| Formula | Space group | Method | Result | measured |
|---|---|---|---|---|
| NaIO3 | R3c | DFT-r2SCAN | ρ 4.214 g/cm³; average distance from each atom to its closest neighbor 1.940 Å; a 5.700 Å; unit-cell parameter c 16.63 Å; Na-site bond length averaged over the 6 nearest neighbours 2.496 Å | NaIO3 (Pnma): density = 4.3 g/cm³ |
| rhombohedral InPdAgLa | R3m, No. 160 | DFT-r2SCAN | ρ 8.265 g/cm³; average distance from each atom to its closest neighbor 2.842 Å; a 4.782 Å; unit-cell parameter c 14.24 Å; Ag-site bond length averaged over the 10 nearest neighbours 3.075 Å | - |